First-principles data

[rev-vdW-DF2] MoOCl4 on Si-terminated tetragonal MoSi2(112) with 16.9 preadsorbed Si atoms/nm², 1.24 nm² cell (remark: the surface itself rearranges; the layer rearranges into a lower form than its reference; the layer has a lower arrangement that the search missed): q_Bader(ads) = -1.57 e, adsorption-induced work function change = 1.00 eV, harmonic ν_max of the adsorbate = 662 1/cm
[r2SCAN+rVV10] TiCl4/In0.5Ga0.5As(110) adsorption system with a bare substrate, coverage 0.69 per nm², intact (remark: the alloy is an ordered stand-in): total Bader charge summed over the adsorbate atoms, net of nuclear charge = -0.46 e, vacuum level shift ΔE_vac due to adsorption = 0.44 eV
[rev-vdW-DF2] CH2 adsorbed on a silicon-terminated CoSi2(111) slab precovered with 5.4 chlorine atoms per nm², 1.12 nm² cell (remark: the surface itself rearranges; the layer rearranges into a lower form than its reference): q_Bader(ads) = -0.84 e, adsorption-induced work function change = -0.06 eV, harmonic ν_max of the adsorbate = 3086 1/cm
[rev-vdW-DF2] SiN(CH3)2 on the (110) surface of molybdenum: q_Bader(ads) = -0.18 e, change in work function due to adsorption of one adsorbate per 1.12 nm² = -0.54 eV, harmonic ν_max of the adsorbate = 3004 1/cm
[r2SCAN+rVV10] AlMe3 adsorbed on Si0.5Ge0.5(100)-(2×1), with one H on each dimer atom, coverage 0.82 per nm², intact (remark: one random arrangement of the alloy; at best metastable, as a reacted form is lower in r2SCAN+rVV10): total Bader charge summed over the adsorbate atoms, net of nuclear charge = -0.01 e, vacuum level shift ΔE_vac due to adsorption = 0.27 eV
[rev-vdW-DF2] SiH3 on the (111) surface of nickel: q_Bader(ads) = 0.24 e, change in work function due to adsorption of one adsorbate per 0.85 nm² = -0.38 eV, harmonic ν_max of the adsorbate = 2148 1/cm
[rev-vdW-DF2] C2H4* on CO-precovered Ir(111), 3.9 CO nm⁻², 1.03 nm² cell: q_Bader(ads) = -0.10 e, adsorption-induced work function change = -0.26 eV, harmonic ν_max of the adsorbate = 3036 1/cm
[r2SCAN+rVV10] F* on clean Ag(111), coverage 0.87 per nm²: total Bader charge summed over the adsorbate atoms, net of nuclear charge = -0.72 e, work function change upon adsorption = 0.27 eV, modulus of the adsorbate's Hirshfeld-projected spin magnetic moment = 0.00 μ_B